First-principles data

hybrid DFT (HSE06) gives Sc5Si2Te2(110) surface (Cmce) (12.9 Å thick) (remark: doubtful: it includes the strain energy of another functional's geometry) a surface energy per unit area of 1.32 J/m². DFT (r2SCAN) gives Pt7Ag4(100) surface (C2/m) (8.9 Å thick) a surface energy per unit area of 1.45 J/m². hybrid DFT (HSE06) predicts that CaPtSiGe2(100) surface (I4mm) (17.4 Å thick) (remark: doubtful: it includes the strain energy of another functional's geometry) has a surface energy per unit area of 0.82 J/m². DFT (PBEsol) predicts that the (001) surface of VSn (I4/mmm) (14.8 Å film) has a surface energy per unit area of 0.70 J/m². DFT (r2SCAN) predicts that MoPt2Ge3(010) surface (Pmc21) (9.3 Å thick) has a surface energy per unit area of 2.11 J/m². DFT (PBEsol) predicts that WAs(110) surface (I41md) (4.7 Å thick) has a surface energy per unit area of 1.25 J/m². PBEsol+D3(BJ) predicts that LiO2(001) surface (Pbca) (3.7 Å thick) (remark: doubtful: it includes the strain energy of another functional's geometry) has a surface energy per unit area of 0.68 J/m². DFT (PBEsol) predicts that MnFeAl(110) surface (I4mm) (9.4 Å thick) (remark: doubtful) has a surface energy per unit area of 2.61 J/m². DFT (r2SCAN) gives Ti8Ir2Ga(100) surface (C2/m) (11.3 Å thick) a surface energy per unit area of 2.41 J/m². DFT (LDA) gives Nb2Pd(100) surface (I4/mcm) (6.3 Å thick) (remark: doubtful: it includes the strain energy of another functional's geometry) a surface energy per unit area of 2.21 J/m². DFT (PBEsol) gives the (10-10) surface of CaMgAu2 (R-3m) (9.4 Å film) a surface energy per unit area of 0.92 J/m². DFT (PBEsol) predicts that the (100) surface of Cs2TeCl4Br2 (I4/mmm) (15.1 Å film) has a surface energy per unit area of 0.08 J/m². PET-MAD-S 1.6 (machine-learned potential) gives Hf3RhAu2Al3(10-10) surface (P-62m) (11.5 Å thick) a surface energy per unit area of 2.08 J/m². PET-OMat-S (machine-learned potential) gives Ti5Sn(100) surface (Cmmm) (6.0 Å thick) a surface energy per unit area of 1.55 J/m². MACE-MPA-0 (machine-learned potential) gives Mg6Ga5Al(001) surface (Immm) (6.4 Å thick) a surface energy per unit area of 0.60 J/m². DFT (r2SCAN) gives the (010) surface of SrPtIn (Pnma) (6.8 Å film) a surface energy per unit area of 0.84 J/m². HISS gives the (110) surface of Ta3Mo2Fe (P4/mmm) (8.9 Å film) (remark: doubtful: it includes the strain energy of another functional's geometry) a surface energy per unit area of 2.89 J/m². DFT (PBEsol) predicts that MgLaAu4Zn2(10-10) surface (R-3m) (6.4 Å thick) has a surface energy per unit area of 1.07 J/m². SG4 gives Pb7S5Se2(100) surface (P-1) (8.2 Å thick) (remark: doubtful: it includes the strain energy of another functional's geometry) a surface energy per unit area of 0.41 J/m². DFT (PBEsol) gives Fe4Co3(001) surface (I4/mmm) (9.8 Å thick) a surface energy per unit area of 3.01 J/m². DFT (PBEsol) predicts that Np2Se5(001) surface (P42/nmc) (5.2 Å thick) has a surface energy per unit area of 0.50 J/m². DFT (LDA) predicts that Ti3Ga(111) surface (Pm-3m) (9.2 Å thick) (remark: doubtful: it includes the strain energy of another functional's geometry) has a surface energy per unit area of 2.15 J/m². hybrid DFT (HSE06) gives the (11-20) surface of Sr2P (R-3m) (4.5 Å film) (remark: doubtful: it includes the strain energy of another functional's geometry) a surface energy per unit area of 0.55 J/m². rev-vdW-DF2 gives the (0001) surface of Au2Bi3 (P63/mmc) (20.0 Å film) (remark: doubtful: it includes the strain energy of another functional's geometry) a surface energy per unit area of 0.61 J/m².